Calculated properties

* NaCa6O6(O2) (P21/c): r2SCAN+U density 3.21 g/cm³, energy above competing phases 26 meV/atom
* F₅NiY (C2/c, monoclinic): r2SCAN+U density 4.03 g/cm³, energy above competing phases 69 meV/atom
* BiCl₃S₄W₂ (P312, trigonal): DFT-r2SCAN density 5.51 g/cm³, cohesive energy 4.37 eV/atom
* TiMo2P (I-42m): DFT-r2SCAN density 7.65 g/cm³, energy above competing phases 156 meV/atom, cohesive energy 5.42 eV/atom, states at Fermi level 0.77 per eV per atom
* CuFe3(PO4)4 (Pm): r2SCAN+U+rVV10 density 3.84 g/cm³, energy above competing phases 45 meV/atom
* O₇Ti₅ (C2/m, monoclinic): r2SCAN+U density 4.33 g/cm³, energy above competing phases 68 meV/atom, states at Fermi level 0.13 per eV per atom
* O₅SiSrZr (C2/c, monoclinic), treated as non-magnetic: DFT-r2SCAN density 4.41 g/cm³, cohesive energy 6.71 eV/atom
* BaGd12Cu3O23F (P1): DFT-HSE06 density 7.65 g/cm³, energy above competing phases 95 meV/atom
* PtRu (P4/mmm, tetragonal): DFT-r2SCAN density 17.08 g/cm³, energy above competing phases 11 meV/atom, cohesive energy 6.01 eV/atom, states at Fermi level 0.89 per eV per atom
* wurtzite MgTe (P63mc): r2SCAN+rVV10 density 3.77 g/cm³, cohesive energy 3.19 eV/atom [measured: density = 3.86 g/cm³ (wurtzite, calculated (X-ray) density); MgTe (phase not stated): cohesive energy = 132 kcal/mol (four-coordinate structure)]
* CNU (C2/m, monoclinic): DFT-r2SCAN density 11.14 g/cm³, energy above competing phases 85 meV/atom, cohesive energy 6.88 eV/atom, states at Fermi level 0.70 per eV per atom
* Ba₃Cu₄Si₂ (Cmmm, orthorhombic): DFT-r2SCAN density 5.30 g/cm³, energy above competing phases 131 meV/atom, cohesive energy 3.60 eV/atom, states at Fermi level 0.70 per eV per atom
* Al₂SiZr₃ (C2/c, monoclinic): DFT-r2SCAN density 5.12 g/cm³, energy above competing phases 42 meV/atom, cohesive energy 5.50 eV/atom, states at Fermi level 0.52 per eV per atom
* Al₅As₃S₃ (I2₁2₁2₁, orthorhombic): r2SCAN+rVV10 density 3.08 g/cm³, energy above competing phases 47 meV/atom, cohesive energy 4.23 eV/atom
* KMo₅S₉Se (P1̄, triclinic): revTPSS density 3.92 g/cm³, states at Fermi level 0.37 per eV per atom
* CaGa₃NiY (P4̄m2, tetragonal): DFT-r2SCAN density 5.39 g/cm³, energy above competing phases 14 meV/atom, cohesive energy 3.87 eV/atom, states at Fermi level 0.52 per eV per atom